Computed values

We ran HSE06 hybrid DFT on Pb_Mo (next to 8 Mo) in ordered W₀.₃₇₅Mo₀.₆₂₅ (Im3̄m) (1 in 20) and found that its N(E) within ~0.4 eV of E_F is 0.379 states/eV per atom.
We ran HSE06 hybrid DFT on Hf substituting for Zr in ZrTa2NbN4 (P4mm) (1 in 4) and found that its N(E) within ~0.4 eV of E_F is 0.309 states/eV per atom.
We ran HSE06 hybrid DFT on V_Ni⁰ (next to 12 Ni) in Ni₇Pd (Fm3̄m) (32-atom cell) (remark: doubtful: the run may have ended in a false, metastable or unconverged electronic or spin state) and found that its N(E) within ~0.4 eV of E_F is 0.409 states/eV per atom, its spin polarization near the Fermi level is -59.56 %, its net spin magnetisation per cell is 25.59 μB and its max. atomic spin moment m_s is 1.021 μB.
When Fe substituting for Bi in Sr3BiO6 (R-3) (1 in 4) is calculated with vdW-DF-C09, the N(E) within ~0.4 eV of E_F is 0.937 states/eV per atom, the spin polarization near the Fermi level is 6.29 %, the net spin magnetisation per cell is 2.114 μB and the max. atomic spin moment m_s is 2.324 μB.
When Vac_S⁰ (next to 2 Mo and 1 V) in MoReV₂S₈ (Pmm2) (24-atom cell) is calculated with r2SCAN+rVV10, the N(E) within ~0.4 eV of E_F is 0.234 states/eV per atom, the spin polarization near the Fermi level is -14.86 %, the net spin magnetisation per cell is 1.393 μB and the max. atomic spin moment m_s is 0.767 μB.
We ran DFT (PBEsol) on Rh₄Ir₅CoLa₂ (Immm) and found that its N(E) within ~0.4 eV of E_F is 1.316 states/eV per atom, its spin polarization near the Fermi level is -11.76 % and its max. atomic spin moment m_s is 1.124 μB.
When a neutral Sn-on-Hf antisite (13-fold site) in Hf6RhSn2 (P-62m) (27-atom cell) is calculated with r2SCAN meta-GGA, the N(E) within ~0.4 eV of E_F is 0.694 states/eV per atom.
We ran r2SCAN meta-GGA on Pt_Rh in C15 Rh₂La (1 in 16) (remark: doubtful) and found that its N(E) within ~0.4 eV of E_F is 0.560 states/eV per atom.
When Te_Y⁰ (next to 3 Se and 3 Te) in ZnY₈Te₄Se₃ (R3̄m) (32-atom cell) is calculated with TM, the N(E) within ~0.4 eV of E_F is 0.392 states/eV per atom.
When Ge_Ga in Ga₂AgNb (P4/mmm) (1 in 16) is calculated with DFT (PBEsol), the N(E) within ~0.4 eV of E_F is 0.372 states/eV per atom.
We ran DFT-LDA on Sn_Ni in Ni₂ZrSi₂ (I4/mmm) (1 in 10) and found that its N(E) within ~0.4 eV of E_F is 0.458 states/eV per atom.
We ran rVV10 on Sb_Pt in 1T-platinum diselenide (P3̄m1) (1 in 9) and found that its N(E) within ~0.4 eV of E_F is 0.319 states/eV per atom.
When Ptᵢ⁰ in AlCuPtY₃Mg₃ (P3) (27-atom cell) is calculated with HISS, the N(E) within ~0.4 eV of E_F is 0.520 states/eV per atom.
When Mn₃V₆Ti₂Zr (Immm) is calculated with vdW-DF, the N(E) within ~0.4 eV of E_F is 1.139 states/eV per atom.
We ran DFT-LDA on Sn₂Pd (Fm3̄m) (remark: doubtful) and found that its N(E) within ~0.4 eV of E_F is 0.395 states/eV per atom.
When Pd_Cu (site 2 of 5) in Cu₁₀ZrSr (Pmmm) (1 in 20) is calculated with DFT (PBEsol), the N(E) within ~0.4 eV of E_F is 0.536 states/eV per atom.
When S_N in Al₂InNAs₂ (Cm) (1 in 6) is calculated with DFT-LDA, the N(E) within ~0.4 eV of E_F is 0.099 states/eV per atom.
We ran r2SCAN meta-GGA on Ca substituting for Sc in Sc2C (P-3m1) (1 in 18) and found that its N(E) within ~0.4 eV of E_F is 0.710 states/eV per atom.
We ran DFT (PBEsol) on Al_In in InBa₅Si₂ (Fmmm) (1 in 4) and found that its N(E) within ~0.4 eV of E_F is 0.895 states/eV per atom.
When Hf substituting for Sc in ScNi2Ag (P4/mmm) (1 in 8) is calculated with DFT (PBEsol), the N(E) within ~0.4 eV of E_F is 0.495 states/eV per atom.
We ran r2SCAN meta-GGA on V_Ta⁰ in Mo₃NbTa₂ (P4/mmm) (24-atom cell) and found that its N(E) within ~0.4 eV of E_F is 0.812 states/eV per atom.
When Ta_Sc in Zn₄NiSc (Pmma) (1 in 4) is calculated with optB88-vdW, the N(E) within ~0.4 eV of E_F is 0.469 states/eV per atom.
We ran HSE06 hybrid DFT on WMo2Pt (Amm2) and found that its N(E) within ~0.4 eV of E_F is 0.607 states/eV per atom.
When La_Sm in Ru₃SmB₂ (P6/mmm) (1 in 6) is calculated with r2SCAN meta-GGA, the N(E) within ~0.4 eV of E_F is 0.895 states/eV per atom, the spin polarization near the Fermi level is 41.17 %, the net spin magnetisation per cell is 22.77 μB and the max. atomic spin moment m_s is 5.413 μB.